Computed values

We ran r²SCAN on Fe_i in cubic Fe9Co7 (Pm-3m, no. 221) (remark: with the framework broken) and found that its Fe binding energy (one added atom) is -6.08 eV.

We ran the RPA on parting layers (on PBEsol's orbitals, with r2SCAN+rVV10's spacing and relaxation) on monoclinic SnH3CPO3 (P2_1/c, no. 14) and found that its exfoliation energy in the random phase approximation is 8.4 meV/Å².

When tetragonal Cu3Ag (P4/nmm, no. 129) is calculated with r²SCAN, the D_calc is 9.59 g/cm³, the energy above the convex hull of competing phases is 55 meV per atom, the cohesive energy of the solid is 3.58 eV per atom and the DOS at the Fermi level is 0.29 per eV per atom.

We ran r²SCAN on the orthorhombic SrPdGa3 (131) surface (Cmcm, no. 63) and found that its vacuum work function is 3.76 eV.

We ran r2SCAN+rVV10 on the rhombohedral Ag2Te2Se (10-1) surface (R-3m, no. 166) and found that its vacuum work function is 4.96 eV.

We ran an optimally tuned hybrid (PBE-based) on LaWBO6 (P21) and found that its SR exact-exchange weight from optimal tuning is 24.3 % and its ⟨r²⟩ − ⟨r⟩² of the Wannier function used for tuning is 1.09 Å².

When tetragonal Pt4Cu (I4/m, no. 87) is calculated with r²SCAN, the V/N is 14.6 Å^3/atom.

We ran HSE06 on rhombohedral Mg8Al15RuO32 (R-3m, no. 166) and found that its calculated electronic band gap is 2.56 eV.